GGA-PBEsol run on H-doped Σ9 (114)[1-10] symmetric tilt grain boundary in bcc Mo, one solute per 0.84 nm² of boundary area (remark: the same calculation in r2SCAN missed its lab check) finished: minimum segregation energy over all sites, relative to an interstitial site in bulk Mo (negative if bound) = -0.96 eV
r²SCAN run on O at the Mo(110)/TiN(111) coincidence interface with N-terminated TiN, lowest-energy interstitial site, 1 solute per 0.98 nm², 14:13 surface-cell coincidence, twist 0.8°, TiN strain 0.2% and -2.7% (remark: not checked against measurements; an idealized interface, with no sites tried inside the TiN) finished: energy change on moving the solute from an interstitial site in bulk Mo to the segregation site = -2.16 eV